Simulation summary

formula; space group; observed; theory; result
ULiI6; C2; -; r²SCAN+rVV10 shifted to the HSE06 gap; "static index of refraction (electronic only) 2.32; high-frequency dielectric constant 5.40; RI at 589 nm 2.80; optical birefringence (λ → ∞) 0.036; double refraction for 589 nm light 0.264; photon energy hν at the 1 per micron onset of direct absorption 1.80 eV"
KCu4P3O12; P-1; -; r²SCAN shifted to the HSE06 gap; "static index of refraction (electronic only) 1.77; high-frequency dielectric constant 3.13; RI at 589 nm 1.81; optical birefringence (λ → ∞) 0.123; double refraction for 589 nm light 0.145; constringence 23"
ZnAgNaCl4; Imma; -; r²SCAN shifted to the HSE06 gap; "static index of refraction (electronic only) 1.77; high-frequency dielectric constant 3.14; RI at 589 nm 1.80; optical birefringence (λ → ∞) 0.021; double refraction for 589 nm light 0.026; constringence 36"
SnKO2; P-1; -; r²SCAN shifted to the HSE06 gap; "static index of refraction (electronic only) 1.91; high-frequency dielectric constant 3.64; RI at 589 nm 1.98; optical birefringence (λ → ∞) 0.087; double refraction for 589 nm light 0.095; constringence 17"
Ba2YTaO6; C2/m; -; r²SCAN shifted to the HSE06 gap; "static index of refraction (electronic only) 2.01; high-frequency dielectric constant 4.03; RI at 589 nm 2.05; optical birefringence (λ → ∞) 0.006; double refraction for 589 nm light 0.007; constringence 37"
rock-salt magnesium selenide; Fm-3m; refractive index 2.44 (rock salt, at 589 nm), electronic permittivity 5.95 (rock-salt); r²SCAN shifted to the HSE06 gap; "static index of refraction (electronic only) 2.43; high-frequency dielectric constant 5.90; RI at 589 nm 2.55; constringence 16; photon energy hν at the 1 per micron onset of direct absorption 3.55 eV; calculated E_onset − Eg 0.90 eV"
Ba3FeUSe6; R-3c; -; r²SCAN+rVV10 shifted to the HSE06 gap; "static index of refraction (electronic only) 2.52; high-frequency dielectric constant 6.33; RI at 589 nm 2.99; optical birefringence (λ → ∞) 0.258; double refraction for 589 nm light 1.063; photon energy hν at the 1 per micron onset of direct absorption 1.92 eV"
InAtBr; Cm; -; r²SCAN shifted to the HSE06 gap + SOC; "static index of refraction (electronic only) 2.32; high-frequency dielectric constant 5.37; RI at 589 nm 2.60; optical birefringence (λ → ∞) 0.418; double refraction for 589 nm light 0.691; photon energy hν at the 1 per micron onset of direct absorption 2.68 eV"
NpBaCs2O5; Immm; -; r²SCAN shifted to the HSE06 gap; "static index of refraction (electronic only) 1.89; high-frequency dielectric constant 3.56; RI at 589 nm 1.92; optical birefringence (λ → ∞) 0.048; double refraction for 589 nm light 0.050; constringence 35"
RhNiF4; P-1; -; r²SCAN+U shifted to the HSE06 gap; "static index of refraction (electronic only) 1.88; high-frequency dielectric constant 3.53; RI at 589 nm 1.94; optical birefringence (λ → ∞) 0.356; double refraction for 589 nm light 0.445; constringence 17"
Cu3O5B; P2_1/c; -; r²SCAN shifted to the HSE06 gap; "static index of refraction (electronic only) 3.27; high-frequency dielectric constant 10.7; RI at 589 nm 2.19; optical birefringence (λ → ∞) 1.151; double refraction for 589 nm light 1.521; photon energy hν at the 1 per micron onset of direct absorption 1.15 eV"
Rb3K2NpO6; C2/m; -; r²SCAN shifted to the HSE06 gap + SOC; "static index of refraction (electronic only) 1.79; high-frequency dielectric constant 3.22; RI at 589 nm 1.84; optical birefringence (λ → ∞) 0.017; double refraction for 589 nm light 0.020; constringence 22"